Computed values

Within MACE-MPA-0 (machine-learned potential), PtNi3GeSi3 in Pm, #6 is found to have a lowest optical phonon at the zone centre (negative if imaginary) of 98.01 cm⁻¹.
Within MACE-MPA-0+D3(BJ) (machine-learned potential), Ga2AlN3 in P3m1, #156 (+4.5% biaxial strain in (0001), no Poisson relaxation) is found to have a lowest optical phonon at the zone centre (negative if imaginary) of 119.2 cm⁻¹.
Within PBEsol, Al4AsP3 in P-43m, #215 (+1.5% (111) biaxial strain) is found to have a lowest optical phonon at the zone centre (negative if imaginary) of 116.8 cm⁻¹.
Within LDA, AgNO2 in Imm2, #44 (+1.2% axial strain in the [100] direction) is found to have a lowest optical phonon at the zone centre (negative if imaginary) of 16.15 cm⁻¹.
Within PET-OMat-S (machine-learned potential), Hf3NbSi8 in C222 is found to have a lowest optical phonon at the zone centre (negative if imaginary) of 115.2 cm⁻¹.
Within SevenNet-l3i5 (machine-learned potential), PdPtCo2O4 in C2/m, #12 is found to have a lowest optical phonon at the zone centre (negative if imaginary) of 78.33 cm⁻¹.
Within MACE-MPA-0 (machine-learned potential), Ni3Zn3Pb2 in Pmm2, #25 is found to have a lowest optical phonon at the zone centre (negative if imaginary) of 50.87 cm⁻¹.
VN in P6_3/mmc, #194 (+0.5% (0001) biaxial strain) was studied in PET-OMat-S (machine-learned potential), where its lowest optical phonon at the zone centre (negative if imaginary) equals 247.0 cm⁻¹.
Within r2SCAN+D3(BJ), alpha-GaN is found to have a lowest optical phonon at the zone centre (negative if imaginary) of 142.2 cm⁻¹, a mean electronic relative permittivity of 5.386 and a long-wavelength refractive index (mean over directions) of 2.321. As measured, it has an electronic permittivity of 5.35 (hexagonal, 298 K) and a refractive index of 2.4 (hexagonal).
AuC6 in P6/mmm, #191 was studied in PET-OMAD-S (machine-learned potential), where its lowest optical phonon at the zone centre (negative if imaginary) equals -48.75 cm⁻¹.
WC-type NbN in P-6m2, #187 (at 12 GPa) was studied in r2SCAN, where its lowest optical phonon at the zone centre (negative if imaginary) equals 549.9 cm⁻¹.
AsGaN2 in P3m1, #156 (with the lattice vectors of InGaN2) was studied in PBEsol, where its lowest optical phonon at the zone centre (negative if imaginary) equals 90.90 cm⁻¹.
In3AlP4 in P-43m, #215 was studied in r2SCAN, where its lowest optical phonon at the zone centre (negative if imaginary) equals 70.09 cm⁻¹.
Within PBE+D3, InGaSe2 in P63mc is found to have a lowest optical phonon at the zone centre (negative if imaginary) of 18.07 cm⁻¹.
Au3Sn in Fm-3m, #225 was studied in PBEsol, where its lowest optical phonon at the zone centre (negative if imaginary) equals 79.61 cm⁻¹.
Within PBE+D4, wurtzite AlN in P6_3mc, #186 is found to have a lowest optical phonon at the zone centre (negative if imaginary) of 237.9 cm⁻¹ and a mean electronic relative permittivity of 4.496. As measured, it has an electronic permittivity of 4.6.
Within MEAM (force field), rock-salt TiN in Fm-3m (+1.5% shear strain between [001] and [110]) is found to have a lowest optical phonon at the zone centre (negative if imaginary) of 543.6 cm⁻¹.
TaRuCoTi in P4mm, #99 was studied in PET-OMat-S (machine-learned potential), where its lowest optical phonon at the zone centre (negative if imaginary) equals 125.6 cm⁻¹.
Zn7S6Se in Imm2, #44 was studied in MACE-MPA-0 (machine-learned potential), where its lowest optical phonon at the zone centre (negative if imaginary) equals 46.01 cm⁻¹.
Within PBEsol, wurtzite MgO in P63mc is found to have a lowest optical phonon at the zone centre (negative if imaginary) of 191.8 cm⁻¹.
Within MACE-MPA-0+D3(BJ) (machine-learned potential), BaCaSb4O12 in P-31m, #162 is found to have a lowest optical phonon at the zone centre (negative if imaginary) of 64.70 cm⁻¹.
Within PBEsol, ScGa2AlN4 in P-42m is found to have a lowest optical phonon at the zone centre (negative if imaginary) of 181.0 cm⁻¹.
rocksalt CdSe (+3.6% axial strain in the [111] direction) was studied in PBEsol, where its lowest optical phonon at the zone centre (negative if imaginary) equals 98.54 cm⁻¹.
Within LDA, cubic K3Bi (+2% axial strain in the [110] direction) is found to have a lowest optical phonon at the zone centre (negative if imaginary) of 56.82 cm⁻¹.
Within PET-OMat-S (machine-learned potential), ZrV4N5 in I4/mmm is found to have a lowest optical phonon at the zone centre (negative if imaginary) of -47.70 cm⁻¹.
Within PET-OMat-S (machine-learned potential), CrB-type CaSi (at 8 GPa) is found to have a lowest optical phonon at the zone centre (negative if imaginary) of 175.4 cm⁻¹.
Within PET-OMat-S (machine-learned potential), Ca6BiSiN2 in Fm-3m, #225 is found to have a lowest optical phonon at the zone centre (negative if imaginary) of 62.78 cm⁻¹.
Within PET-OMat-S (machine-learned potential), hcp Re in P6_3/mmc, #194 is found to have a lowest optical phonon at the zone centre (negative if imaginary) of 104.2 cm⁻¹.
Within PBEsol, SnSi3C4 in P-43m, #215 is found to have a lowest optical phonon at the zone centre (negative if imaginary) of 216.8 cm⁻¹, a mean electronic relative permittivity of 8.027, a long-wavelength refractive index (mean over directions) of 2.833 and a birefringence (extraordinary less ordinary index) of 0.000.
Within AM05, BaB6 in Pm-3m, #221 (+3% (111) biaxial strain) is found to have a lowest optical phonon at the zone centre (negative if imaginary) of 149.1 cm⁻¹.
Within PET-OMat-S (machine-learned potential), CrOsO6 in P4/mbm, #127 is found to have a lowest optical phonon at the zone centre (negative if imaginary) of -51.10 cm⁻¹.
In2GaP3 in I-4m2, #119 (-2% (110) biaxial strain) was studied in PBEsol, where its lowest optical phonon at the zone centre (negative if imaginary) equals 59.87 cm⁻¹.